Calculated properties

Fe3Co (space group Pmma) by PBEsol -> unit-cell edge length a 3.958 Å, b-axis length 2.792 Å, c lattice constant 7.941 Å, density 8.569 g/cm^3, average nearest-neighbor distance 2.421 Å, shortest nearest-neighbor distance 2.420 Å